Calculated properties

## NaAl7ON7H (C2/m, #12)
r2SCAN results
heat of formation: -1.58 eV per atom

## Ta3ReSb12O32 (P1, #1)
r2SCAN results
heat of formation: -1.84 eV per atom

## γ′-V2O5 (Pnma)
r²SCAN+U results
heat of formation: -2.28 eV per atom
measured: V2O5 (Pmmn): formation enthalpy -370.6 kcal/mol (298.15 K)

## Fe2Pd6Cu (P-31m, #162)
r2SCAN results
heat of formation: -0.09 eV per atom

## CaYZnSbO6 (Pc, #7)
r²SCAN+rVV10 results
heat of formation: -2.65 eV per atom

## HfCu6Ga6 (Immm, #71)
r2SCAN results
heat of formation: -0.23 eV per atom

## Li2Ag8Pb5Mg5S20 (I-4, #82)
r²SCAN+rVV10 results
heat of formation: -0.65 eV per atom

## LiIn5Se4S4 (P-42m)
r²SCAN+rVV10 results
heat of formation: -0.80 eV per atom

## NaCu6O8 (Fm-3m, #225)
r2SCAN results
heat of formation: -0.75 eV per atom

## CdIn3GeN5 (P21)
r2SCAN results
heat of formation: -0.10 eV per atom

## Na3Dy4Cu24BeO32 (R3, #146)
r²SCAN+U results
heat of formation: -1.38 eV per atom

## Ca3Co4Si4 (I-43m)
r2SCAN results
heat of formation: -0.51 eV per atom

## Zn2Ti5O12 (C2/m)
r2SCAN results
heat of formation: -2.96 eV per atom

## K4Hf3Ti9N16 (Pm, #6)
r2SCAN results
heat of formation: -1.55 eV per atom

## InNbO4 (P2/c)
r2SCAN results
heat of formation: -2.52 eV per atom

## KTiTaO5 (Pnma, #62)
r2SCAN results
heat of formation: -3.04 eV per atom

## Nb5MoC6 (Cmcm, #63)
r2SCAN results
heat of formation: -0.53 eV per atom

## Nb29N50 (Amm2, #38)
r2SCAN results
heat of formation: -0.93 eV per atom

## Ag15MgCd8AlGe7Se32 (P1, #1)
HSEsol results
heat of formation: -0.44 eV per atom

## ThAsI (Pnma, #62)
r²SCAN+rVV10 results
heat of formation: -1.32 eV per atom

## LaInTe2 (R-3m, #166)
r²SCAN+rVV10 results
heat of formation: -1.22 eV per atom

## TiCuSi (Pnma, #62)
r2SCAN results
heat of formation: -0.57 eV per atom

## Nb7In2C6 (R-3m)
r2SCAN results
heat of formation: -0.59 eV per atom

## ZnBeGeSiN4 (Pc, #7)
HSE06 results
heat of formation: -0.74 eV per atom

## NdSiTe (P4/nmm)
r²SCAN+rVV10 results
heat of formation: -0.90 eV per atom

## W2Ni15GaSb2 (R-3m, #166)
r2SCAN results
heat of formation: -0.05 eV per atom

## MnFe3Pd4 (P4mm, #99)
r2SCAN results
heat of formation: -0.15 eV per atom

## KNdS2 (R-3m)
r²SCAN+rVV10 results
heat of formation: -2.15 eV per atom

## Ti6TaRu7 (R-3)
r2SCAN results
heat of formation: -0.79 eV per atom

## K2Zr3Pd9P7 (P-6, #174)
r2SCAN results
heat of formation: -0.83 eV per atom

## B2AsP (I-42d, #122)
r²SCAN+rVV10 results
heat of formation: -0.30 eV per atom

## Ca4Sn3(AsS6O24)(AsO4)(SO4)5 (P1, #1)
r²SCANh results
heat of formation: -1.73 eV per atom